Crystal, Symmetry, Method, Inverse screening radius [Å⁻¹]
KSbF5, P1, a fit to the RPA's screening (on r2SCAN's bands), 1.39
In₃Ga₄Al₅As₁₂, No. 82, a fit to the RPA's screening (on r2SCAN's bands), 1.17